| formula | space group | case | theory | remark | E(α = 1 μm⁻¹) [eV] |
|---|---|---|---|---|---|
| LuCdCI | P-3m1 | - | r2SCAN+D4 with independent particles and r2SCAN+D4's gap, where absorption reaches 1 per μm | - | 1.77 |
| TaNbO2Cl4 | C2, No. 5 | - | r2SCAN+rVV10 with independent particles and HSE06's gap, where absorption reaches 1 per μm | by direct transitions alone, 0.33 eV above the indirect gap | 2.06 |
| calcium beryllium phosphide (CaBe2P2) | P-3m1, No. 164 | - | r2SCAN with independent particles and HSE06's gap, where absorption reaches 1 per μm | by direct transitions alone, 1.18 eV above the indirect gap | 2.56 |
| B3AsSe6 | P31m, No. 157 | - | r2SCAN with independent particles and HSE06's gap, where absorption reaches 1 per μm | by direct transitions alone, 0.43 eV above the indirect gap | 1.83 |
| LiMgN | R-3m | gap: HSE06, wavelength: 589, thickness: 500 | r2SCAN with independent particles and HSE06's gap, where absorption reaches 1 per μm | - | 2.95 |
| Hg4Sb4O5Br6 | P21/c, No. 14 | - | r2SCAN with independent particles and HSE06's gap, where absorption reaches 1 per μm | - | 3.31 |
| cadmium zirconium nitride (CdZrN2) | P3m1, No. 156 | - | r2SCAN+D4 with independent particles and r2SCAN+D4's gap, where absorption reaches 1 per μm | - | 1.84 |
| Ga4Se3S | P3m1, No. 156 | - | r2SCAN with independent particles and vdW-DF-cx's gap, where absorption reaches 1 per μm | - | 1.64 |
| cesium niobium molybdenum oxide (CsNbMoO6) | Ima2, No. 46 | - | r2SCAN with independent particles and HSE06's gap, where absorption reaches 1 per μm | by direct transitions alone, 0.15 eV above the indirect gap | 4.17 |
| Si6ICl2 | C2/m, No. 12 | - | r2SCAN+rVV10 with independent particles and HSE06's gap, where absorption reaches 1 per μm | by direct transitions alone, 0.79 eV above the indirect gap | 2.45 |
| GaTeCl | P1, No. 1 | - | an independent-particle absorption spectrum (r2SCAN+D4, shifted to HSE06's gap) | by direct transitions alone, 0.22 eV above the indirect gap | 3.58 |
| MgTiCl6 | R-3 | - | r2SCAN+rVV10 with independent particles and G0W0's gap, where absorption reaches 1 per μm | by direct transitions alone, 0.10 eV above the indirect gap | 3.88 |
| lithium sulfide (Li2S2) | P63/mmc, No. 194 | - | r2SCAN+rVV10 with independent particles and HSE06's gap, where absorption reaches 1 per μm | by direct transitions alone, 0.08 eV above the indirect gap | 2.16 |
| SrAl2Se4 | I422 | - | r2SCAN with independent particles and G0W0's gap, where absorption reaches 1 per μm | by direct transitions alone, 0.21 eV above the indirect gap | 4.91 |
| potassium magnesium antimonide (KMgSb) | P4/nmm, No. 129 | - | r2SCAN+rVV10 with independent particles and r2SCAN+rVV10's gap, where absorption reaches 1 per μm | - | 1.99 |
| rubidium tin fluoride (RbSnF3) | Pmmn, No. 59 | - | an independent-particle absorption spectrum (r2SCAN+rVV10, shifted to HSE06's gap) | by direct transitions alone, 0.18 eV above the indirect gap | 4.72 |
| K2TeI4 | P4/mmm, No. 123 | - | an independent-particle absorption spectrum (r2SCAN, shifted to HSE06's gap) | by direct transitions alone, 1.62 eV above the indirect gap | 3.24 |
| Hg3TiTcO3F7 | Pc, No. 7 | - | r2SCAN with independent particles and HSE06's gap, where absorption reaches 1 per μm | by direct transitions alone, 0.06 eV above the indirect gap | 2.31 |
| tantalum nickel selenide (Ta2Ni3Se8) | Pbam, No. 55 | - | an independent-particle absorption spectrum (r2SCAN, shifted to HSE06's gap) | by direct transitions alone, 0.35 eV above the indirect gap | 1.20 |
| Ca2PCl | R-3m, No. 166 | - | r2SCAN+rVV10 with independent particles and HSE06's gap, where absorption reaches 1 per μm | by direct transitions alone, 0.33 eV above the indirect gap | 2.55 |
| ZnSnS2 | Pnma | gap: HSE06, wavelength: 589, thickness: 500 | r2SCAN with independent particles and HSE06's gap, where absorption reaches 1 per μm | by direct transitions alone, 0.57 eV above the indirect gap | 2.80 |
| CsZnPO4 | Pnma, No. 62 | - | r2SCAN+rVV10 with independent particles and HSE06's gap, where absorption reaches 1 per μm | 0.79 eV above the gap | 6.88 |
| NaCuCO3 | Pnma, No. 62 | - | r2SCAN+rVV10 with independent particles and HSE06's gap, where absorption reaches 1 per μm | 0.39 eV above the gap | 3.57 |
| Ra3B2Se6 | R-3c, No. 167 | - | r2SCAN+rVV10 with independent particles and HSE06's gap, where absorption reaches 1 per μm | by direct transitions alone, 0.19 eV above the indirect gap | 3.51 |
| InGa2Se3 | C2/m | - | r2SCAN with independent particles and rev-vdW-DF2's gap, where absorption reaches 1 per μm | - | 1.35 |
| CsCdScSe3 | Cmcm | - | r2SCAN with independent particles and HSE06's gap, where absorption reaches 1 per μm | by direct transitions alone, 0.07 eV above the indirect gap | 2.73 |
| NbS2ICl | P-1, No. 2 | gap: HSE06, wavelength: 1550, thickness: 500 | r2SCAN with independent particles and HSE06's gap, where absorption reaches 1 per μm | by direct transitions alone, 0.51 eV above the indirect gap | 2.70 |
| potassium zinc phosphide (K4ZnP2) | R-3m, No. 166 | - | an independent-particle absorption spectrum (r2SCAN+rVV10, shifted to HSE06's gap) | by direct transitions alone, 0.79 eV above the indirect gap | 2.47 |
| Li2Ge3ON4 | Cm, No. 8 | gap: HSE06, wavelength: 589, thickness: 500 | r2SCAN with independent particles and HSE06's gap, where absorption reaches 1 per μm | by direct transitions alone, 0.28 eV above the indirect gap | 3.37 |
| half-Heusler ScPtSb | F-43m, No. 216 | - | r2SCAN+rVV10 with independent particles and r2SCAN+rVV10's gap, where absorption reaches 1 per μm | by direct transitions alone, 0.42 eV above the indirect gap | 1.17 |
| KGa2I3Br4 | P1, No. 1 | gap: HSE06, wavelength: 589, thickness: 500 | r2SCAN+rVV10 with independent particles and HSE06's gap, where absorption reaches 1 per μm | by direct transitions alone, 0.11 eV above the indirect gap | 4.20 |
| AlOCl | Pca21, No. 29 | - | r2SCAN+rVV10 with independent particles and G0W0's gap, where absorption reaches 1 per μm | - | 7.80 |